* Al3Ga in Pm-3m: HSE avg. Fermi velocity v_F 14.18 10⁵ m/s, G_H 11.21 GPa, Hill-averaged Young's modulus 31.99 GPa, elastic tensor component C11 81.15 GPa, elastic tensor component C12 69.26 GPa, elastic tensor component C44 17.10 GPa